Computed values

r2SCAN meta-GGA predicts that ScFe10Si2 [Immm] has a ρ of 6.74 g cm⁻³, a formation energy with respect to competing phases of 32 meV per atom, a cohesive energy Ec of 4.81 eV per atom and a N(EF) of 0.54 per eV per atom.
r2SCAN meta-GGA gives AuGe63 [P-43m] a ρ of 5.40 g cm⁻³, a formation energy with respect to competing phases of 19 meV per atom, a cohesive energy Ec of 3.85 eV per atom and a N(EF) of 0.14 per eV per atom.
r2SCAN meta-GGA gives CaYGa3O7 [Cmm2] a ρ of 4.71 g cm⁻³, a formation energy with respect to competing phases of 57 meV per atom and a cohesive energy Ec of 5.54 eV per atom.
r2SCAN meta-GGA predicts that LaIn3 [Pm-3m] (no spin) has a ρ of 7.41 g cm⁻³, a cohesive energy Ec of 3.37 eV per atom and a N(EF) of 0.576 per eV per atom.
r²SCAN+rVV10 gives K2Re3S6 [C2/c] a ρ of 5.85 g cm⁻³, a formation energy with respect to competing phases of -80 meV per atom and a cohesive energy Ec of 4.97 eV per atom.
r²SCAN+rVV10 gives AgC4N3 [Ima2] a ρ of 2.77 g cm⁻³, a formation energy with respect to competing phases of 523 meV per atom and a cohesive energy Ec of 5.54 eV per atom.
r2SCAN meta-GGA predicts that Sc3Ag4Al4 [Immm] has a ρ of 5.54 g cm⁻³, a formation energy with respect to competing phases of 36 meV per atom, a cohesive energy Ec of 3.79 eV per atom and a N(EF) of 0.51 per eV per atom.
r²SCAN+rVV10 predicts that Mg4RhAg3 [P4/mmm] has a ρ of 6.43 g cm⁻³, a formation energy with respect to competing phases of 1 meV per atom, a cohesive energy Ec of 3.10 eV per atom and a N(EF) of 0.27 per eV per atom.
r²SCAN+rVV10 predicts that ScSbS3 [P21/m] has a ρ of 3.42 g cm⁻³, a formation energy with respect to competing phases of 53 meV per atom and a cohesive energy Ec of 4.46 eV per atom.
r²SCAN+rVV10 gives Zn3Mo2O9 [P2_1/m] a ρ of 4.42 g cm⁻³, a formation energy with respect to competing phases of 44 meV per atom and a cohesive energy Ec of 4.98 eV per atom.
r2SCAN meta-GGA predicts that LiSc3O4 [Pm-3m] has a ρ of 4.13 g cm⁻³, a formation energy with respect to competing phases of 20 meV per atom, a cohesive energy Ec of 6.33 eV per atom and a N(EF) of 0.20 per eV per atom.
r2SCAN meta-GGA predicts that BaSr2MgSi2O8 [P-3m1] has a ρ of 4.71 g cm⁻³, a formation energy with respect to competing phases of -16 meV per atom and a cohesive energy Ec of 6.08 eV per atom.
r2SCAN meta-GGA gives K24Ag7GaF48 [P-1] a ρ of 3.39 g cm⁻³, a formation energy with respect to competing phases of -3 meV per atom and a cohesive energy Ec of 3.51 eV per atom.
r2SCAN meta-GGA predicts that TiSiO4 [F-43m] has a ρ of 1.89 g cm⁻³, a formation energy with respect to competing phases of 85 meV per atom and a cohesive energy Ec of 6.54 eV per atom.
r2SCAN meta-GGA gives Al2Mo3O12 [Pbcn] a ρ of 3.42 g cm⁻³, a formation energy with respect to competing phases of -28 meV per atom and a cohesive energy Ec of 5.88 eV per atom.
r2SCAN meta-GGA predicts that Sc17Mo3ReO36 [P1] has a ρ of 4.70 g cm⁻³, a formation energy with respect to competing phases of 29 meV per atom and a cohesive energy Ec of 6.79 eV per atom.
r2SCAN meta-GGA gives La2PtCu3 [Fmmm] a ρ of 8.71 g cm⁻³, a formation energy with respect to competing phases of 26 meV per atom, a cohesive energy Ec of 4.71 eV per atom and a N(EF) of 0.78 per eV per atom.
r2SCAN meta-GGA gives CuRuO4 [P2_1/c] a ρ of 6.26 g cm⁻³, a formation energy with respect to competing phases of 36 meV per atom, a cohesive energy Ec of 4.44 eV per atom and a N(EF) of 0.55 per eV per atom.
r2SCAN meta-GGA predicts that Ir2Cu [P-3m1] has a ρ of 18.38 g cm⁻³, a formation energy with respect to competing phases of 63 meV per atom, a cohesive energy Ec of 5.98 eV per atom and a N(EF) of 0.69 per eV per atom.
r²SCAN+rVV10 predicts that Hg3BeTe4 [I-42m] has a ρ of 7.50 g cm⁻³, a formation energy with respect to competing phases of 14 meV per atom and a cohesive energy Ec of 2.24 eV per atom.
r2SCAN meta-GGA gives PrAsO [Imm2] a ρ of 6.08 g cm⁻³, a formation energy with respect to competing phases of -34 meV per atom and a N(EF) of 0.12 per eV per atom.
r2SCAN meta-GGA predicts that Bi4O4Se3 [Amm2] has a ρ of 8.65 g cm⁻³, a formation energy with respect to competing phases of 49 meV per atom and a cohesive energy Ec of 3.46 eV per atom.
DFT (PBEsol) gives HfIr2 [Cmmm] a ρ of 19.82 g cm⁻³, a formation energy with respect to competing phases of -14 meV per atom and a N(EF) of 0.60 per eV per atom.
r2SCAN meta-GGA gives Zr2Mn3Ir [R-3m] a ρ of 9.13 g cm⁻³, a formation energy with respect to competing phases of -28 meV per atom, a cohesive energy Ec of 5.16 eV per atom and a N(EF) of 0.80 per eV per atom.
r2SCAN meta-GGA gives Cu48AlSn15 [Fmm2] a ρ of 9.05 g cm⁻³, a formation energy with respect to competing phases of 30 meV per atom, a cohesive energy Ec of 3.72 eV per atom and a N(EF) of 0.26 per eV per atom.
r²SCAN+rVV10 predicts that HgCd3S4 [P-43m] has a ρ of 5.50 g cm⁻³, a formation energy with respect to competing phases of 15 meV per atom and a cohesive energy Ec of 2.75 eV per atom.
r²SCAN+rVV10 gives CsBF4 [Pnma] a ρ of 3.60 g cm⁻³, a formation energy with respect to competing phases of -229 meV per atom and a cohesive energy Ec of 5.06 eV per atom. As measured, CsBF4 (Pnma) has a density of 3.305 g/cm³ (barite type).
r2SCAN meta-GGA predicts that Ce4Rh12Si [Im-3m] has a ρ of 10.81 g cm⁻³, a formation energy with respect to competing phases of -6 meV per atom, a cohesive energy Ec of 5.80 eV per atom and a N(EF) of 0.94 per eV per atom.
r2SCAN meta-GGA predicts that Pt3Cd2 [P4/m] has a ρ of 16.17 g cm⁻³, a formation energy with respect to competing phases of 17 meV per atom, a cohesive energy Ec of 4.16 eV per atom and a N(EF) of 0.43 per eV per atom.
r2SCAN meta-GGA gives EuYIn [P63/mmc] a ρ of 6.53 g cm⁻³, a formation energy with respect to competing phases of 9 meV per atom, a cohesive energy Ec of 3.38 eV per atom and a N(EF) of 0.48 per eV per atom.
r2SCAN meta-GGA predicts that HoPd2In7 [I4/mmm] has a ρ of 8.64 g cm⁻³, a formation energy with respect to competing phases of -10 meV per atom and a N(EF) of 0.29 per eV per atom.
r2SCAN meta-GGA gives M-type LuTaO4 [C2/c] a ρ of 9.82 g cm⁻³, a formation energy with respect to competing phases of -60 meV per atom and a cohesive energy Ec of 7.46 eV per atom. In the lab, LuTaO4 (phase not stated) shows a density of 9.75 g/cm³.